Computed values

Task: estimate the hybrid DFT (HSE06) result for Cd replacing Si in 4H-SiC (P63mc) (4H polytype, hexagonal (h) Si site, charge -2) (remark: from a small supercell, whose images affect the defect strongly).
Answer: Cd self-force constant along the softest principal axis 16.3 eV/Å², Cd self-force constant in the principal direction of intermediate stiffness 16.7 eV/Å² and largest eigenvalue of the on-site force-constant matrix of Cd 16.7 eV/Å²

Task: estimate the hybrid DFT (HSE06) result for Cd replacing Ga in GaN (charge -1).
Answer: Cd self-force constant along the softest principal axis 13.2 eV/Å², Cd self-force constant in the principal direction of intermediate stiffness 13.3 eV/Å² and largest eigenvalue of the on-site force-constant matrix of Cd 13.3 eV/Å²